Computed values

r2SCAN+rVV10 gives BiIr2O7 (C2/c, #15) (remark: the magnetic order is undecided) a site magnetic moment (max.) of 0.32 Bohr magnetons, a μ_0M_s of 0.00 T, a modulus of the electron spin polarization P(E$_{F}$) of 0.00 % and a ferromagnetic stabilization energy relative to the lowest competing magnetic order of -3 meV per magnetic atom.
r2SCAN+rVV10 gives Zr$_{3}$Mo$_{4}$Se$_{14}$ (P312, trigonal) an atomic volume of 23.8 Å³ per atom.